DFT results

Crystal	Symmetry	Functional	net spin moment [μB/atom]
CaOsB	P4/nmm	DFT-PBEsol	0.00